r2SCAN+rVV10 gives the band of the C-H stretch of CH3 bonded to N (the highest in wavenumber of 3 such; 3 modes per cell) at the reacting site after the step N-H* + Hf(NMe2)4 → N-Hf(NMe2)3* + HNMe2 on AlN(10-10), with one NH2 on each top Al and one H on each top N (0.9 nm² cell) (remark: noisy force constants; the product may have lower forms) a longitudinal Cartesian force constant between the bonded atoms of 29.6 eV/Å².